r²SCAN gives hexagonal Hf$_{2}$Ta$_{2}$VAlC$_{4}$ [P6$_{3}$/mmc] a mass density of 11.08 g/cm3, an energy above the lowest-energy combination of other phases of 152 meV atom⁻¹, a crystal binding energy relative to isolated atoms of 7.42 eV atom⁻¹ and a D(E$_{F}$) of 0.37 per eV per atom.
r2SCAN+rVV10 gives In2AsS [P4/mmm] a mass density of 6.34 g/cm3, an energy above the lowest-energy combination of other phases of 75 meV atom⁻¹, a crystal binding energy relative to isolated atoms of 3.32 eV atom⁻¹ and a D(E$_{F}$) of 0.22 per eV per atom.
r2SCAN+rVV10 predicts that K2AgVSe4 [Fddd] has a mass density of 4.10 g/cm3, an energy above the lowest-energy combination of other phases of -21 meV atom⁻¹ and a crystal binding energy relative to isolated atoms of 3.58 eV atom⁻¹.
r2SCAN+rVV10 gives La2WO4(TeO3)2 [C2/c] a mass density of 6.69 g/cm3, an energy above the lowest-energy combination of other phases of -6 meV atom⁻¹ and a crystal binding energy relative to isolated atoms of 5.85 eV atom⁻¹.
r²SCAN predicts that orthorhombic Sr$_{3}$In$_{3}$Al$_{2}$ [Cmcm] has a mass density of 4.66 g/cm3, an energy above the lowest-energy combination of other phases of 0 meV atom⁻¹, a crystal binding energy relative to isolated atoms of 2.96 eV atom⁻¹ and a D(E$_{F}$) of 0.28 per eV per atom.
r²SCAN predicts that A15 Mo$_{3}$Ir has a mass density of 13.01 g/cm3, an energy above the lowest-energy combination of other phases of 75 meV atom⁻¹, a crystal binding energy relative to isolated atoms of 6.10 eV atom⁻¹ and a D(E$_{F}$) of 1.10 per eV per atom.
r²SCAN predicts that cubic SmTh$_{3}$N$_{4}$ [Pm-3m] has a mass density of 11.01 g/cm3, an energy above the lowest-energy combination of other phases of 4 meV atom⁻¹ and a D(E$_{F}$) of 0.34 per eV per atom.
r²SCAN predicts that orthorhombic YTc$_{4}$P$_{2}$ [Cmmm] has a mass density of 8.30 g/cm3, an energy above the lowest-energy combination of other phases of -40 meV atom⁻¹, a crystal binding energy relative to isolated atoms of 5.92 eV atom⁻¹ and a D(E$_{F}$) of 0.37 per eV per atom.
r²SCAN gives cubic Ta$_{2}$CrRu [Fm-3m] a mass density of 14.12 g/cm3, an energy above the lowest-energy combination of other phases of 20 meV atom⁻¹, a crystal binding energy relative to isolated atoms of 6.66 eV atom⁻¹ and a D(E$_{F}$) of 0.28 per eV per atom.
r²SCAN predicts that tetragonal Zr$_{16}$FeSi$_{7}$ [I422] has a mass density of 6.10 g/cm3, an energy above the lowest-energy combination of other phases of 34 meV atom⁻¹, a crystal binding energy relative to isolated atoms of 6.05 eV atom⁻¹ and a D(E$_{F}$) of 0.66 per eV per atom.
r²SCAN gives ZrSnS3 [Pnma] a mass density of 4.07 g/cm3, an energy above the lowest-energy combination of other phases of -18 meV atom⁻¹ and a crystal binding energy relative to isolated atoms of 4.85 eV atom⁻¹. In the lab, it shows a density of 4.302 g/cm³ (orthorhombic, calculated from X-ray cell).
r²SCAN gives tetragonal Ho$_{5}$Tl$_{2}$Ga [I4/mcm] a mass density of 10.15 g/cm3, an energy above the lowest-energy combination of other phases of -2 meV atom⁻¹ and a D(E$_{F}$) of 0.48 per eV per atom.
r2SCAN+U predicts that Ce4PbNa4Rb7F24 [P2, No. 3] has a mass density of 4.32 g/cm3 and an energy above the lowest-energy combination of other phases of 73 meV atom⁻¹.
r²SCAN gives tetragonal VNi$_{47}$Ge$_{16}$ [I4/mmm] a mass density of 9.29 g/cm3, an energy above the lowest-energy combination of other phases of 10 meV atom⁻¹, a crystal binding energy relative to isolated atoms of 4.70 eV atom⁻¹ and a D(E$_{F}$) of 0.45 per eV per atom.
r2SCAN+rVV10 gives rorisite (calcium fluorochloride) [P4/nmm] a mass density of 3.11 g/cm3, an energy above the lowest-energy combination of other phases of -44 meV atom⁻¹ and a crystal binding energy relative to isolated atoms of 5.07 eV atom⁻¹.
r2SCAN+rVV10 predicts that orthorhombic Sc$_{5}$GaTe$_{4}$ [Cmcm] has a mass density of 5.39 g/cm3, an energy above the lowest-energy combination of other phases of 94 meV atom⁻¹, a crystal binding energy relative to isolated atoms of 4.56 eV atom⁻¹ and a D(E$_{F}$) of 0.58 per eV per atom.
r²SCAN gives hexagonal LiBaSb [P6$_{3}$/mmc] a mass density of 4.58 g/cm3, an energy above the lowest-energy combination of other phases of -66 meV atom⁻¹ and a crystal binding energy relative to isolated atoms of 3.20 eV atom⁻¹.
r2SCAN+U predicts that Ni8CoRh15O32 [Cm] has a mass density of 6.99 g/cm3, an energy above the lowest-energy combination of other phases of 58 meV atom⁻¹ and a D(E$_{F}$) of 0.20 per eV per atom.
r2SCAN+U gives triclinic Cu$_{8}$MgMn$_{7}$O$_{16}$ [P-1] a mass density of 5.32 g/cm3, an energy above the lowest-energy combination of other phases of 8 meV atom⁻¹ and a D(E$_{F}$) of 0.18 per eV per atom.
r²SCAN predicts that orthorhombic Zr$_{4}$BN$_{3}$ [Cmcm] has a mass density of 6.97 g/cm3, an energy above the lowest-energy combination of other phases of 40 meV atom⁻¹, a crystal binding energy relative to isolated atoms of 7.06 eV atom⁻¹ and a D(E$_{F}$) of 0.33 per eV per atom.
r²SCAN predicts that behierite (tantalum borate) has a mass density of 8.00 g/cm3, an energy above the lowest-energy combination of other phases of -64 meV atom⁻¹ and a crystal binding energy relative to isolated atoms of 7.14 eV atom⁻¹. When TaBO4 (I41/amd) is measured, the density is 7.86 g/cm³ (behierite).
r2SCAN+rVV10 predicts that rhombohedral NaCaBr$_{3}$ [R-3] has a mass density of 3.30 g/cm3, an energy above the lowest-energy combination of other phases of 6 meV atom⁻¹ and a crystal binding energy relative to isolated atoms of 3.65 eV atom⁻¹.
r2SCAN+rVV10 gives tetragonal Sc$_{4}$Mg [I4/mmm] a mass density of 2.77 g/cm3, an energy above the lowest-energy combination of other phases of 28 meV atom⁻¹, a crystal binding energy relative to isolated atoms of 3.72 eV atom⁻¹ and a D(E$_{F}$) of 0.64 per eV per atom.
r²SCAN predicts that hexagonal TiPtAl [P6$_{3}$/mmc] (without spin polarization) has a mass density of 9.81 g/cm3, a crystal binding energy relative to isolated atoms of 5.63 eV atom⁻¹ and a D(E$_{F}$) of 0.618 per eV per atom.
r²SCAN gives tetragonal CrTaO$_{4}$ (chromium tantalate) [I4$_{1}$md] a mass density of 7.57 g/cm3, an energy above the lowest-energy combination of other phases of -17 meV atom⁻¹ and a crystal binding energy relative to isolated atoms of 6.64 eV atom⁻¹.
r2SCAN+rVV10 gives orthorhombic RbCa$_{2}$As$_{5}$ [Cmc2$_{1}$] a mass density of 4.37 g/cm3, an energy above the lowest-energy combination of other phases of 77 meV atom⁻¹ and a crystal binding energy relative to isolated atoms of 3.34 eV atom⁻¹.
r²SCAN predicts that triclinic Sr$_{24}$AlIr$_{7}$O$_{48}$ [P1] has a mass density of 6.26 g/cm3, an energy above the lowest-energy combination of other phases of 28 meV atom⁻¹, a crystal binding energy relative to isolated atoms of 5.24 eV atom⁻¹ and a D(E$_{F}$) of 0.37 per eV per atom.
r2SCAN+rVV10 predicts that Hg2SnSe4 [I-4] has a mass density of 7.05 g/cm3, an energy above the lowest-energy combination of other phases of 12 meV atom⁻¹ and a crystal binding energy relative to isolated atoms of 2.57 eV atom⁻¹. In the lab, it shows a density of 7.03 g/cm³ (thiogallate (defect chalcopyrite), directly measured density).
r²SCAN predicts that DyGaAl [P-6m2] has a mass density of 7.08 g/cm3, an energy above the lowest-energy combination of other phases of 19 meV atom⁻¹ and a D(E$_{F}$) of 0.34 per eV per atom.
r2SCAN+rVV10 predicts that Sn3SbTe2 [Pnma] has a mass density of 6.69 g/cm3, an energy above the lowest-energy combination of other phases of 21 meV atom⁻¹, a crystal binding energy relative to isolated atoms of 3.21 eV atom⁻¹ and a D(E$_{F}$) of 0.37 per eV per atom.
r2SCAN+U gives monoclinic Li$_{4}$Cu$_{3}$Mn$_{3}$Sn$_{2}$O$_{16}$ [Cm] a mass density of 5.18 g/cm3 and an energy above the lowest-energy combination of other phases of 49 meV atom⁻¹.
r²SCAN gives ZrCr47C48 [P-62m] a mass density of 6.49 g/cm3, an energy above the lowest-energy combination of other phases of 130 meV atom⁻¹, a crystal binding energy relative to isolated atoms of 5.47 eV atom⁻¹ and a D(E$_{F}$) of 0.31 per eV per atom.